Calculated properties

| Compound | Case | Functional | Remark | Energy difference from the polar Pca2_1 film, E − E_film(Pca2_1) [meV per formula unit] |
|---|---|---|---|---|
| Pbca-HfO2 (antipolar orthorhombic polymorph) | ε_xx = ε_yy = -1% referred to the polar phase's (011) plane, this phase's own lowest-energy orientation | HSE06 on r2SCAN+rVV10 geometries | not checked against measurements | -17.5 |
| yttrium-doped Hf0.5Zr0.5O2, antipolar orthorhombic phase (Pbca), 6.25% of cation sites doped, 1.56% of oxygen sites vacant as compensation | epitaxially strained to the (001) plane of the polar phase at -3% biaxial strain, in its own lowest-energy orientation, single Hf15Zr15Y2O63 SQS | r2SCAN+rVV10 | not checked against measurements | -86.4 |
| tetragonal P42/nmc ZrO2 | ε_xx = ε_yy = 0% referred to the polar phase's (001) plane, this phase's own lowest-energy orientation | r2SCAN+rVV10 | this method missed its lab check | 32.5 |
| germanium-doped ZrO2, antipolar orthorhombic phase (Pbca), dopant concentration 6.25% of cation sites | epitaxially strained to the (001) plane of the polar phase at +2% biaxial strain, in its own lowest-energy orientation, single Zr30Ge2O64 SQS | DFT-PBEsol | not checked against measurements | 31.3 |
| t-HfO2:Mg (P42/nmc) with 3.12% Mg on the cation sublattice and 1.56% charge-compensating V_O on the O sublattice | epitaxially strained to the (001) plane of the polar phase at -2% biaxial strain, in its own lowest-energy orientation, single Hf31MgO63 SQS | DFT-PBEsol | the same calculation in r2SCAN+rVV10 missed its lab check | 48.1 |
| t-ZrO2:Ca (P42/nmc) with 3.12% Ca on the cation sublattice and 1.56% charge-compensating V_O on the O sublattice | epitaxially strained to the (001) plane of the polar phase at -3% biaxial strain, in its own lowest-energy orientation, single Zr31CaO63 SQS | r2SCAN+rVV10 | this method missed its lab check | -19.8 |
| Al-doped m-Hf0.5Zr0.5O2 (P21/c), 6.25 cat% Al, with 1.56% compensating O vacancies | epitaxially strained to the (001) plane of the polar phase at -2% biaxial strain, in its own lowest-energy orientation, single Hf15Zr15Al2O63 SQS | DFT (LDA) | not checked against measurements | -26.1 |
| monoclinic Hf0.5Zr0.5O2 (P21/c) alloyed with Ge at 6.25% of the metal sites | epitaxially strained to the (111) plane of the polar phase at 0% biaxial strain, in its own lowest-energy orientation, single Hf15Zr15Ge2O64 SQS | DFT-PBEsol | not checked against measurements; the monoclinic phase is strongly distorted | 10.6 |
| monoclinic (P21/c) ZrO2 with Ti on 6.25% of the cation sites | clamped to the polar phase's (001) plane at +1% biaxial strain, in its own lowest orientation, one quasi-random Zr30Ti2O64 cell | r2SCAN+rVV10 | not checked against measurements | -31.7 |
| monoclinic (P21/c) ZrO2 with Sc on 6.25% of the cation sites and compensating vacancies on 1.56% of the O sites | clamped to the polar phase's (001) plane at +2% biaxial strain, in its own lowest orientation, one quasi-random Zr30Sc2O63 cell | DFT (LDA) | not checked against measurements | -71.8 |
| polar orthorhombic (Pca21) Hf0.5Zr0.5O2 with Gd on 6.25% of the cation sites and compensating vacancies on 1.56% of the O sites | clamped to the polar phase's (001) plane at -3% biaxial strain, in its own lowest orientation, one quasi-random Hf15Zr15Gd2O63 cell | HSE06 on r2SCAN+rVV10 geometries | not checked against measurements | -63.8 |
| monoclinic (P21/c) Hf0.5Zr0.5O2 | clamped to the polar phase's (111) plane at -1% biaxial strain, in its own lowest orientation, one quasi-random Hf16Zr16O64 cell | DFT-r2SCAN | not checked against measurements; the monoclinic phase is strongly distorted | 11.8 |
| Ce-doped tetragonal HfO2 (P42/nmc) with 6.25% of the cation sites substituted | epitaxially strained to the (001) plane of the polar phase at -3% biaxial strain, in its own lowest-energy orientation, single Hf30Ce2O64 SQS | DFT-r2SCAN | the same calculation in r2SCAN+rVV10 missed its lab check | 34.5 |
| Ba-doped m-ZrO2 (P21/c), 3.12 cat% Ba, with 1.56% compensating O vacancies | epitaxially strained to the (001) plane of the polar phase at +2% biaxial strain, in its own lowest-energy orientation, single Zr31BaO63 SQS | HSE06 on r2SCAN+rVV10 geometries | not checked against measurements | -76.6 |
| tetragonal (P42/nmc) ZrO2 with Mg on 3.12% of the cation sites and compensating vacancies on 1.56% of the O sites | clamped to the polar phase's (111) plane at -1% biaxial strain, in its own lowest orientation, one quasi-random Zr31MgO63 cell | HSE06 on r2SCAN+rVV10 geometries | the same calculation in r2SCAN+rVV10 missed its lab check | 17.6 |
| polar orthorhombic (Pca21) ZrO2 with Y on 6.25% of the cation sites and compensating vacancies on 1.56% of the O sites | epitaxially strained to the (111) plane of the polar phase at +2% biaxial strain, in its own lowest-energy orientation, single Zr30Y2O63 SQS | HSE06 on r2SCAN+rVV10 geometries | not checked against measurements | 0.0 |
| polar orthorhombic (Pca21) ZrO2 with Ce on 6.25% of the cation sites | clamped to the polar phase's (001) plane at -2% biaxial strain, in its own lowest orientation, one quasi-random Zr30Ce2O64 cell | DFT-PBEsol | not checked against measurements | -22.7 |
| antipolar orthorhombic (Pbca) HfO2 with Ca on 3.12% of the cation sites and compensating vacancies on 1.56% of the O sites | clamped to the polar phase's (111) plane at +1% biaxial strain, in its own lowest orientation, one quasi-random Hf31CaO63 cell | r2SCAN+rVV10 | not checked against measurements | -12.0 |
| Sc-doped m-Hf0.5Zr0.5O2 (P21/c), 6.25 cat% Sc, with 1.56% compensating O vacancies | epitaxially strained to the (111) plane of the polar phase at +3% biaxial strain, in its own lowest-energy orientation, single Hf15Zr15Sc2O63 SQS | HSE06 on r2SCAN+rVV10 geometries | not checked against measurements | -43.4 |
| strontium-doped ZrO2, antipolar orthorhombic phase (Pbca), 3.12% of cation sites doped, 1.56% of oxygen sites vacant as compensation | epitaxially strained to the (001) plane of the polar phase at +1% biaxial strain, in its own lowest-energy orientation, single Zr31SrO63 SQS | r2SCAN+rVV10 | not checked against measurements | -17.5 |
| polar orthorhombic (Pca21) HfO2 with Ba on 3.12% of the cation sites and compensating vacancies on 1.56% of the O sites | epitaxially strained to the (111) plane of the polar phase at +1% biaxial strain, in its own lowest-energy orientation, single Hf31BaO63 SQS | r2SCAN+rVV10 | not checked against measurements | 0.0 |
| Ca-doped m-Hf0.5Zr0.5O2 (P21/c), 3.12 cat% Ca, with 1.56% compensating O vacancies | epitaxially strained to the (111) plane of the polar phase at +1% biaxial strain, in its own lowest-energy orientation, single Zr16Hf15CaO63 SQS | DFT-r2SCAN | not checked against measurements | 26.5 |
| polar orthorhombic (Pca21) Hf0.5Zr0.5O2 with La on 6.25% of the cation sites and compensating vacancies on 1.56% of the O sites | epitaxially strained to the (111) plane of the polar phase at +2% biaxial strain, in its own lowest-energy orientation, single Hf15Zr15La2O63 SQS | r2SCAN+rVV10 | not checked against measurements | 0.0 |
| polar orthorhombic (Pca21) ZrO2 with Y on 6.25% of the cation sites and Ta on 6.25% of the cation sites | clamped to the polar phase's (001) plane at +2% biaxial strain, in its own lowest orientation, one quasi-random Zr28Y2Ta2O64 cell | HSE06 on r2SCAN+rVV10 geometries | not checked against measurements | -11.7 |
| polar orthorhombic (Pca21) HfO2 with Al on 6.25% of the cation sites and compensating vacancies on 1.56% of the O sites | epitaxially strained to the (111) plane of the polar phase at +1% biaxial strain, in its own lowest-energy orientation, single Hf30Al2O63 SQS | DFT-PBEsol | not checked against measurements | 0.0 |
| Sr-doped m-HfO2 (P21/c), 3.12 cat% Sr, with 1.56% compensating O vacancies | epitaxially strained to the (001) plane of the polar phase at -3% biaxial strain, in its own lowest-energy orientation, single Hf31SrO63 SQS | HSE06 on r2SCAN+rVV10 geometries | not checked against measurements | -42.4 |
| t-ZrO2:Al (P42/nmc) with 6.25% Al on the cation sublattice and 1.56% charge-compensating V_O on the O sublattice | epitaxially strained to the (111) plane of the polar phase at -1% biaxial strain, in its own lowest-energy orientation, single Zr30Al2O63 SQS | r2SCAN+rVV10 | this method missed its lab check; the polar phase is strongly distorted | -10.2 |
| t-Hf0.5Zr0.5O2:Ga (P42/nmc) with 6.25% Ga on the cation sublattice and 1.56% charge-compensating V_O on the O sublattice | epitaxially strained to the (001) plane of the polar phase at -2% biaxial strain, in its own lowest-energy orientation, single Hf15Zr15Ga2O63 SQS | DFT-PBEsol | the same calculation in r2SCAN+rVV10 missed its lab check; the tetragonal cell is distorted, and is tetragonal only on average | 4.2 |